Calculated properties

## Ti segregated to the Σ7 (213̄0)[0001] symmetric tilt GB in hexagonal close-packed Ru, substitutional at Ru site, 3.28 solute atoms/nm²
LAK + Landauer transport results
remark: the same calculation in r2SCAN missed its lab check on pure metals' clean boundaries; may not be converged
excess specific resistance relative to the clean boundary: 0.128 fΩ m²
RA product: 0.706 fΩ m²
average probability of electron reflection: 50.9 %
Landauer conductance per unit area: 0.7202 ×10¹⁵ S/m²

## N at the Σ9 (221)[1-10] symmetric tilt grain boundary in fcc Cu, interstitial, 1.3 solute atoms per nm²
PBEsol + Landauer transport results
remark: the same calculation in r2SCAN missed its lab check on pure metals' clean boundaries; may not be converged
excess specific resistance relative to the clean boundary: 0.15 fΩ m²
RA product: 0.395 fΩ m²
average probability of electron reflection: 31.1 %
Landauer conductance per unit area: 0.7858 ×10¹⁵ S/m²

## fcc Rh asymmetric 52.2° Σ75 GB (3 4̄ 0)/(2 1̄1 10) with C segregation, lowest-energy configuration found, 3.69 solute atoms/nm²
LAK + Landauer transport results
remark: the same calculation in r2SCAN missed its lab check on pure metals' clean boundaries
excess specific resistance relative to the clean boundary: 0.066 fΩ m²
RA product: 0.469 fΩ m²
mean electron reflectance with the (3 4̄ 0) grain as the incident side: 52.6 %
mean electron reflectance with the (2 1̄1 10) grain as the incident side: 52.2 %
Landauer conductance per unit area: 1.116 ×10¹⁵ S/m²

## N at the Σ3 (111)[1-10] symmetric tilt grain boundary in bcc Mo, interstitial, 2.91 solute atoms per nm²
LAK + Landauer transport results
remark: the same calculation in r2SCAN missed its lab check on pure metals' clean boundaries
excess specific resistance relative to the clean boundary: 0.041 fΩ m²
RA product: 0.846 fΩ m²
average probability of electron reflection: 49.6 %
Landauer conductance per unit area: 0.5864 ×10¹⁵ S/m²

## interstitial B at the Σ3 (111)[1-10] symmetric tilt grain boundary in CsCl-type NiAl, 7.04 solute atoms per nm²
r²SCAN + Landauer transport results
remark: this method missed its lab check on pure metals' clean boundaries; the solute changed the boundary's structure; may not be converged
excess specific resistance relative to the clean boundary: 0.448 fΩ m²
RA product: 1.15 fΩ m²
average probability of electron reflection: 55.3 %
Landauer conductance per unit area: 0.4823 ×10¹⁵ S/m²

## interstitial O at the Σ11 (113)[1-10] symmetric tilt grain boundary in L12 Al3Sc, 1.81 solute atoms per nm²
r²SCAN + Landauer transport results
remark: this method missed its lab check on pure metals' clean boundaries; may not be converged
excess specific resistance relative to the clean boundary: 0 fΩ m²
RA product: 1.74 fΩ m²
average probability of electron reflection: 49.8 %
Landauer conductance per unit area: 0.2871 ×10¹⁵ S/m²

## interstitial fluorine at the Σ3 (111)[11̄0] symmetric tilt grain boundary in RuAl with the CsCl structure, boundary loaded with 6.49 solute atoms per nm²
r²SCAN + Landauer transport results
remark: this method missed its lab check on pure metals' clean boundaries; the functionals differ widely on the added resistance; may not be converged
excess specific resistance relative to the clean boundary: 0.15 fΩ m²
RA product: 1.65 fΩ m²
average probability of electron reflection: 69.7 %
Landauer conductance per unit area: 0.4211 ×10¹⁵ S/m²